## MgCu2Se2 in R-3m, (11-20) surface, 15.7 Å film
HSE06 hybrid DFT results
calculated direct band gap: 1.491 eV